{"compound": "bare Ru(0001) slab", "system": "reaction Ru(EtCp)2 → C14H17Ru* + H* (by C-H scission; Ru(EtCp)2 = bis(ethylcyclopentadienyl)ruthenium) at a full inhibitor layer of imidazole (bound by imidazole → C3H3N2* + ½ H2; 4.4 per nm²), 1.57 nm² cell", "method": "optB88-vdW//r2SCAN+rVV10", "remark": "not checked against measurements; the inhibitors move aside, over an unknown barrier; the top may be a constrained point on the way into the layer", "TS energy relative to separated reactants [eV]": 1.12, "ETS − EIS, with the adsorbed state as initial state (IS) [eV]": 2.08, "shift of the transition-state energy by the inhibitor, inhibited less uninhibited surface, each at its best site [eV]": 2.80}
{"compound": "a-HfO₂ with an OH site density of 6.7 sites/nm²", "system": "reaction O-[C3H9Si]* + ZnEt2 → O-ZnEt* + [C3H9Si]Et (ZnEt2 = diethylzinc) at a full inhibitor layer of (dimethylamino)trimethylsilane (bound by SiMe3(NMe2) + H* → SiC3H9* + C2H7N; 2.5 per nm²), 1.19 nm² cell", "method": "r2SCAN+rVV10", "remark": "not checked against measurements; one patch of a glass that a learned potential made", "TS energy relative to separated reactants [eV]": 1.52, "ETS − EIS, with the adsorbed state as initial state (IS) [eV]": 2.18, "reaction energy to the adsorbed products, relative to the separated reactants [eV]": -0.79, "reaction energy including product desorption, relative to the separated reactants [eV]": -0.02}
{"compound": "amorphous Si₃N₄ with surface densities of 4.3 NH₂ and 4.3 NH per nm²", "system": "reaction N-H* + MoO2Cl2 → N-MoO2Cl* + HCl at a full inhibitor layer of octylphosphonic acid (bound by OctPO3H2 + NH2* → PC8H18O3* + NH3; 4.3 per nm²), less one molecule per cell,, 1.16 nm² cell", "method": "ωB97M-V//r2SCAN+rVV10", "remark": "not checked against measurements; an unconfirmed saddle; its edge-sharing tetrahedra may be unusually reactive; one patch of a glass that a learned potential made; the reference layer relaxed to a lower form; the slab has a lower form", "TS energy relative to separated reactants [eV]": 0.75, "ETS − EIS, with the adsorbed state as initial state (IS) [eV]": 1.34}
{"compound": "bare Cu(111) slab", "system": "reaction Ru(EtCp)2 → C14H17Ru* + H* (by C-H scission; Ru(EtCp)2 = bis(ethylcyclopentadienyl)ruthenium) at a full inhibitor layer of 1-hexene (bound by BuCHCH2 → C6H11* + ½ H2; 2.7 per nm²), less one molecule per cell,, 1.48 nm² cell", "method": "r2SCAN+rVV10", "remark": "not checked against measurements; an unconfirmed saddle", "TS energy relative to separated reactants [eV]": 0.10, "ETS − EIS, with the adsorbed state as initial state (IS) [eV]": 1.34, "shift of the transition-state energy by the inhibitor, inhibited less uninhibited surface, each at its best site [eV]": 0.14}
{"compound": "bare Ir(111) slab", "system": "reaction Hf(NMe2)4 → C8H23HfN4* + H* (by C-H scission; Hf(NMe2)4 = tetrakis(dimethylamido)hafnium) at a full inhibitor layer of aniline (bound by aniline → aniline*; 1.3 per nm²), 1.59 nm² cell", "method": "rev-vdW-DF2//r2SCAN+rVV10", "remark": "not checked against measurements; an unconfirmed saddle", "TS energy relative to separated reactants [eV]": -0.35, "ETS − EIS, with the adsorbed state as initial state (IS) [eV]": 0.73, "shift of the transition-state energy by the inhibitor, inhibited less uninhibited surface, each at its best site [eV]": 2.23}
{"compound": "hydroxylated rutile SnO₂(110) carrying 4.7 terminal OH per nm² and 4.7 bridging OH per nm²", "system": "reaction O-H* + MoCl5 → O-MoCl4* + HCl, 1.29 nm² cell", "method": "optB88-vdW//r2SCAN+rVV10", "remark": "r2SCAN+rVV10 missed its lab check on barriers; other bonds change too; sensitive to the slab's thickness; the saddle may be that of another motion", "TS energy relative to separated reactants [eV]": -1.15}
{"compound": "Si₀.₅Ge₀.₅(100) with OH on each dimer's Si and H on its Ge, on alternate sides of the row", "system": "reaction O-H* + Ru(EtCp)2 → O-Ru(EtCp)* + EtCpH (Ru(EtCp)2 = bis(ethylcyclopentadienyl)ruthenium) at a full inhibitor layer of (dimethylamino)trimethylsilane (bound by SiMe3(NMe2) + H* → SiC3H9* + C2H7N; 3.3 per nm²), less one molecule per cell,, 1.22 nm² cell", "method": "r2SCAN+rVV10", "remark": "not checked against measurements; one random arrangement of the alloy", "TS energy relative to separated reactants [eV]": 1.40, "ETS − EIS, with the adsorbed state as initial state (IS) [eV]": 2.33, "shift of the transition-state energy by the inhibitor, inhibited less uninhibited surface, each at its best site [eV]": 0.35, "reaction energy to the adsorbed products, relative to the separated reactants [eV]": 1.21, "reaction energy including product desorption, relative to the separated reactants [eV]": 1.91}
{"compound": "bare W(110) slab", "system": "reaction HfCp(NMe2)3 → Hf(C5H5)(NMe2)2* + NMe2* (HfCp(NMe2)3 = (cyclopentadienyl)tris(dimethylamido)hafnium) at a full inhibitor layer of 1-octanethiol (bound by OctSH → C8H17S* + ½ H2; 6.1 per nm²), 1.48 nm² cell", "method": "r2SCAN+rVV10", "remark": "not checked against measurements; a structure isn't fully relaxed; a surface atom is drawn up, over an unknown barrier; from a constrained structure, not a true saddle", "TS energy relative to separated reactants [eV]": 10.99, "ETS − EIS, with the adsorbed state as initial state (IS) [eV]": 11.49, "shift of the transition-state energy by the inhibitor, inhibited less uninhibited surface, each at its best site [eV]": 13.96}
{"compound": "amorphous MoO3 with 4.1 OH per nm² (a model of molybdenum's native oxide)", "system": "reaction O-H* + Ru(EtCp)(dmpd) → O-Ru(EtCp)* + Hdmpd (Ru(EtCp)(dmpd) = (2,4-dimethylpentadienyl)(ethylcyclopentadienyl)ruthenium), 1.46 nm² cell", "method": "r2SCAN+rVV10", "remark": "this method missed its lab check on barriers; from a constrained structure, not a true saddle; one patch of a glass that a learned potential made", "TS energy relative to separated reactants [eV]": -0.54}
{"compound": "amorphous Ta2O5 with 4.7 OH per nm²", "system": "reaction [C4H10O3P]* + Ru(tmm)(CO)3 → [C4H10O3P]Ru(tmm)(CO)2* + CO (Ru(tmm)(CO)3 = tricarbonyl(trimethylenemethane)ruthenium) at a full inhibitor layer of butylphosphonic acid (bound by BuPO3H2 + OH* → PC4H10O3* + H2O; 4.7 per nm²), 1.27 nm² cell", "method": "ωB97M-V//r2SCAN+rVV10", "remark": "not checked against measurements; a higher saddle may lie on the way; from a constrained structure, not a true saddle; one patch of a glass that a learned potential made; the slab has a lower form", "TS energy relative to separated reactants [eV]": 1.88, "ETS − EIS, with the adsorbed state as initial state (IS) [eV]": 2.50}
{"compound": "bare Rh(111) slab", "system": "reaction [C5H14NSi]* + HfCl4 → Cl* + [C5H14NSi]HfCl3* at a full inhibitor layer of (dimethylamino)trimethylsilane (bound by SiMe3(NMe2) → SiC5H14N* + ½ H2; 2.0 per nm²), 0.99 nm² cell", "method": "rev-vdW-DF2//r2SCAN+rVV10", "remark": "not checked against measurements; its electronic state is in doubt; r2SCAN+rVV10's magnetism here may be an artefact", "TS energy relative to separated reactants [eV]": 0.46, "ETS − EIS, with the adsorbed state as initial state (IS) [eV]": 1.07, "reaction energy to the adsorbed products, relative to the separated reactants [eV]": 0.05}
{"compound": "TiN(100) (clean surface)", "system": "reaction Ru(EtCp)(NC4H4) → C11H12NRu* + H* (by C-H scission, on the surface's metal atoms; Ru(EtCp)(NC4H4) = (ethylcyclopentadienyl)(pyrrolyl)ruthenium) at a full inhibitor layer of aniline (bound by aniline → C6H6N* + ½ H2; 4.5 per nm²), less one molecule per cell,, 1.78 nm² cell", "method": "rev-vdW-DF2//r2SCAN+rVV10", "remark": "not checked against measurements", "TS energy relative to separated reactants [eV]": 0.63, "ETS − EIS, with the adsorbed state as initial state (IS) [eV]": 1.16, "shift of the transition-state energy by the inhibitor, inhibited less uninhibited surface, each at its best site [eV]": 0.91}
{"compound": "amorphous SiO2 with 4.1 OH per nm²", "system": "reaction O-H* + HfCl4 → O-HfCl3* + HCl at a full inhibitor layer of (tert-butyl)(dimethylamino)dimethylsilane (bound by SiMe2(tBu)(NMe2) + H* → SiC6H15* + C2H7N; 2.1 per nm²), 1.45 nm² cell", "method": "rev-vdW-DF2//r2SCAN+rVV10", "remark": "not checked against measurements; one patch of a glass that a learned potential made; the slab has a lower form", "TS energy relative to separated reactants [eV]": 0.24, "ETS − EIS, with the adsorbed state as initial state (IS) [eV]": 0.76, "shift of the transition-state energy by the inhibitor, inhibited less uninhibited surface, each at its best site [eV]": 0.71, "reaction energy to the adsorbed products, relative to the separated reactants [eV]": 0.04, "reaction energy including product desorption, relative to the separated reactants [eV]": 0.18}
{"compound": "distorted cubic TaN(100), bare", "system": "reaction [C4H12NSi]* + Ta(NMe2)5 → NMe2* + [C4H12NSi]Ta(NMe2)4* (Ta(NMe2)5 = pentakis(dimethylamido)tantalum) at a full inhibitor layer of bis(dimethylamino)dimethylsilane (bound by SiMe2(NMe2)2 → SiC4H12N* + C2H6N*; 1.3 per nm²), 1.54 nm² cell", "method": "optB88-vdW//r2SCAN+rVV10", "remark": "not checked against measurements; from a constrained structure, not a true saddle; its electronic state is in doubt; the ideal slab's distortion is peculiar to this cell", "TS energy relative to separated reactants [eV]": 4.82, "ETS − EIS, with the adsorbed state as initial state (IS) [eV]": 5.92}
{"compound": "a-InGaZnO₄ with an OH site density of 6.9 sites/nm²", "system": "reaction O-H* + Hf(OtBu)4 → O-Hf(OtBu)3* + tBuOH (Hf(OtBu)4 = tetrakis(tert-butoxo)hafnium), 2.33 nm² cell", "method": "HSE06-D3(BJ)//r2SCAN+rVV10", "remark": "r2SCAN+rVV10 missed its lab check on barriers; one patch of a glass that a learned potential made; the slab has a lower form", "TS energy relative to separated reactants [eV]": -2.35}
{"compound": "bare Co(0001) slab", "system": "reaction Ru(acac)2(CO)2 → Ru(acac)2(CO)* + CO* (Ru(acac)2(CO)2 = bis(acetylacetonato)dicarbonylruthenium), 1.47 nm² cell", "method": "r2SCAN+rVV10", "remark": "this method missed its lab check on barriers", "TS energy relative to separated reactants [eV]": -1.21}
{"compound": "amorphous-like RuO₂ layer on Ru(0001) with 3.8 surface OH per nm² (modelling Ru's native oxide)", "system": "reaction O-H* + HfCl4 → O-HfCl3* + HCl at a full inhibitor layer of butanethiol (bound by BuSH + OH* → C4H9S* + H2O; 3.8 per nm²), less one molecule per cell,, 1.57 nm² cell", "method": "rev-vdW-DF2//r2SCAN+rVV10", "remark": "not checked against measurements; its electronic state is in doubt; one patch of a glass that a learned potential made; the reference layer relaxed to a lower form", "TS energy relative to separated reactants [eV]": -0.46, "ETS − EIS, with the adsorbed state as initial state (IS) [eV]": 0.95, "shift of the transition-state energy by the inhibitor, inhibited less uninhibited surface, each at its best site [eV]": 0.20, "reaction energy to the adsorbed products, relative to the separated reactants [eV]": -0.69, "reaction energy including product desorption, relative to the separated reactants [eV]": -0.53}
{"compound": "OH-terminated wurtzite ZnO(0001) with a bridging hydroxyl density of 5.6 nm⁻²", "system": "reaction O-[C3H9Si]* + MoO2Cl2 → O-MoOCl2(O[C3H9Si])* at a full inhibitor layer of (dimethylamino)trimethylsilane (bound by SiMe3(NMe2) + H* → SiC3H9* + C2H7N; 2.8 per nm²), less one molecule per cell,, 1.44 nm² cell", "method": "optB88-vdW//r2SCAN+rVV10", "remark": "not checked against measurements; an unconfirmed saddle; other bonds change too; the polar slab has an unscreened field", "TS energy relative to separated reactants [eV]": -0.01, "ETS − EIS, with the adsorbed state as initial state (IS) [eV]": 2.23}
{"compound": "native cobalt oxide, modelled as wurtzite CoO(0001) with 5.7 bridging OH/nm²", "system": "reaction O-[C3H9Si]* + Hf(NMe2)4 → O-Hf(NMe2)3* + [C3H9Si]NMe2 (Hf(NMe2)4 = tetrakis(dimethylamido)hafnium) at a full inhibitor layer of (dimethylamino)trimethylsilane (bound by SiMe3(NMe2) + H* → SiC3H9* + C2H7N; 2.8 per nm²), less one molecule per cell,, 1.40 nm² cell", "method": "optB88-vdW//r2SCAN+rVV10", "remark": "not checked against measurements; this method nearly closes the oxide's gap", "TS energy relative to separated reactants [eV]": 0.11, "ETS − EIS, with the adsorbed state as initial state (IS) [eV]": 0.77, "reaction energy to the adsorbed products, relative to the separated reactants [eV]": -0.48, "reaction energy including product desorption, relative to the separated reactants [eV]": -0.85}
{"compound": "native oxide of tungsten, modeled as amorphous WO₃ with 4.1 OH per nm²", "system": "reaction MoCl5 → MoCl4* + Cl* at a full inhibitor layer of 3-hexyne (bound by hexyne + H* → C6H11*; 2.7 per nm²), less one molecule per cell,, 1.46 nm² cell", "method": "HSE06-D3(BJ)//r2SCAN+rVV10", "remark": "not checked against measurements; one patch of a glass that a learned potential made", "TS energy relative to separated reactants [eV]": -0.05, "ETS − EIS, with the adsorbed state as initial state (IS) [eV]": 0.93, "shift of the transition-state energy by the inhibitor, inhibited less uninhibited surface, each at its best site [eV]": 0.90, "reaction energy to the adsorbed products, relative to the separated reactants [eV]": -1.07}